Computed values

vacancy-ordered double perovskite rubidium hexabromostannate, -2.25% biaxial strain in the (001) plane
functional: r²SCAN
energy relative to the unstrained structure: 2.576 meV per atom
average in-plane stress (tensile positive): -0.541 GPa

tetragonal SnPbCs2I6 (P4/m)
functional: PBEsol
unit-cell edge length a: 8.560 Å
c-axis lattice parameter: 6.318 Å
volumetric mass density: 4.854 g/cc
average nearest-neighbor distance ⟨d_NN⟩: 3.270 Å
smallest first-neighbour distance of cesium: 3.879 Å
maximum distance from Cs to its first-shell neighbors: 4.280 Å

monoclinic Mo2W2Se7Te (Pm), +2% biaxial strain in the (001) plane
functional: PBE+D3(BJ)
cell volume per atom: 21.0 Å3/atom

tetragonal MnCuP (P4/nmm)
functional: PBE
net spin moment: 0.00 μB/atom